DFT results

According to DFT (PBEsol), NbFeAs (F$\bar{4}$3m) has a long-wavelength refractive index n$_{∞}$ averaged over polarisation directions of 4.782 and an optical anisotropy Δn (n$_{e}$ − n$_{o}$) of 0.000.

According to DFT (PBEsol), CdZrO3 (R-3) has a long-wavelength refractive index n$_{∞}$ averaged over polarisation directions of 2.212 and an optical anisotropy Δn (n$_{e}$ − n$_{o}$) of -0.114.

According to DFT (PBEsol), half-Heusler TaFeSb (F-43m) has a long-wavelength refractive index n$_{∞}$ averaged over polarisation directions of 4.582 and an optical anisotropy Δn (n$_{e}$ − n$_{o}$) of 0.000.

At the DFT (PBEsol) level, MgInAlO$_{4}$ (R3m) shows a long-wavelength refractive index n$_{∞}$ averaged over polarisation directions of 1.908 and an optical anisotropy Δn (n$_{e}$ − n$_{o}$) of -0.090.

At the DFT (PBEsol) level, TiPdGe (F$\bar{4}$3m) shows a long-wavelength refractive index n$_{∞}$ averaged over polarisation directions of 4.646 and an optical anisotropy Δn (n$_{e}$ − n$_{o}$) of 0.000.

According to DFT (PBEsol), Sc2InN3 (P-3m1) has a long-wavelength refractive index n$_{∞}$ averaged over polarisation directions of 3.090 and an optical anisotropy Δn (n$_{e}$ − n$_{o}$) of -0.064.

At the DFT (PBEsol) level, MgGa$_{2}$GeN$_{4}$ (I$\bar{4}$) shows a long-wavelength refractive index n$_{∞}$ averaged over polarisation directions of 2.362.

According to DFT (PBEsol), Si$_{2}$As$_{2}$O (Cmc2$_{1}$) has a long-wavelength refractive index n$_{∞}$ averaged over polarisation directions of 3.037.

At the DFT (PBEsol) level, 3R-copper(I) aluminate (external pressure of 8 GPa) shows a long-wavelength refractive index n$_{∞}$ averaged over polarisation directions of 2.401 and an optical anisotropy Δn (n$_{e}$ − n$_{o}$) of -0.382.